DFT results

Mn₃O₁₀Sr₄ (Cmce, No. 64)
functional: r2SCAN+U, with faces that a learned potential relaxed and DFT didn't
formation energy of a 5 nm particle, from slabs that a learned potential relaxed and DFT didn't: -2.514 eV per atom

La₂NiO₆Os (R3̄, No. 148)
functional: r2SCAN, with faces that a learned potential relaxed and DFT didn't
formation energy of a 5 nm particle, from slabs that a learned potential relaxed and DFT didn't: -2.303 eV per atom